Simulation summary

PBEsol predicts that As substituting for C (next to 3 Si and 1 Ta) in TaSiC2 in P3m1 (5.56% As) has a lattice constant a of 3.225 Å, a cell length c of 5.565 Å, a ⟨d⟩ from the doped site to its 4 NNs of 2.399 Å and a relative change in mean atomic volume of 2.800 %.
PBE gives Al4P2AsSb in Pm a lattice constant a of 7.027 Å, a lattice constant b of 4.055 Å and a cell length c of 7.039 Å.
PBE gives ordered Sn0.125Si0.375Ge0.5 in Pmm2 a lattice constant a of 4.064 Å, a lattice constant b of 8.146 Å and a cell length c of 5.747 Å.
PBEsol predicts that TiSi2O6 in C222 has a lattice constant a of 5.175 Å, a lattice constant b of 9.455 Å and a cell length c of 5.842 Å.
PBE predicts that an Au(Ag) center in AlAgCu2 in P2/m (12.5% Au substitution) has a lattice constant a of 4.498 Å, a lattice constant b of 2.899 Å, a cell length c of 4.525 Å, a ⟨d⟩ from the doped site to its 12 NNs of 2.729 Å and a relative change in mean atomic volume of -0.080 %.
PBE+D3(BJ) predicts that WMo2Se6 in Cm has a lattice constant a of 12.83 Å, a lattice constant b of 3.285 Å, a cell length c of 9.890 Å, a crystallographic density D_x of 7.931 g/cc, a nearest-neighbor distance averaged over all atoms of 2.529 Å and a β (conventional cell) of 121.4 °.
PBEsol gives GaAl2P3 in Imm2 a lattice constant a of 3.861 Å, a lattice constant b of 11.59 Å and a cell length c of 5.459 Å.
PBE gives Mg2AsBr in R-3m a lattice constant a of 4.048 Å, a cell length c of 19.73 Å, a crystallographic density D_x of 3.619 g/cc, a nearest-neighbor distance averaged over all atoms of 2.762 Å and an average distance from Br to its 6 nearest neighbors of 3.106 Å.
PBEsol gives Ta substituting for Re in ReO3 in P6322 (under +1.5% of biaxial strain in the (0001) plane, 1 in 6) a lattice constant a of 4.920 Å, a cell length c of 4.458 Å, a ⟨d⟩ from the doped site to its 6 NNs of 1.970 Å and a relative change in mean atomic volume of 1.385 %.
PBEsol gives a C(N) center (next to 3 Al and 1 Sc) in ordered Sc0.5Al0.5N in P3m1 (sublattice concentration 1/18) a lattice constant a of 3.350 Å, a cell length c of 5.075 Å, a ⟨d⟩ from the doped site to its 4 NNs of 2.083 Å and a relative change in mean atomic volume of 0.554 %.
PBE predicts that LaYO3 in P3m1 (with -1.2% equibiaxial strain applied parallel to (0001)) has a lattice constant a of 3.766 Å and a cell length c of 6.128 Å.
PBE predicts that a Sc(Al) center (site 1 of 3) in ordered Ga0.5Al0.5N in P3m1 (sublattice concentration 1/12) has a lattice constant a of 3.190 Å, a cell length c of 15.46 Å, a ⟨d⟩ from the doped site to its 4 NNs of 2.056 Å and a relative change in mean atomic volume of 1.448 %.